* trigonal Hf2N2Se (P-3m1): DFT-PBEsol cell volume per atom 14.7 Å³ per atom